{"formula": "tetragonal Ta4WRe", "sg": "P4/mmm, No. 123", "xc": "r2SCAN+rVV10", "computed electronic band gap [eV]": 0.00}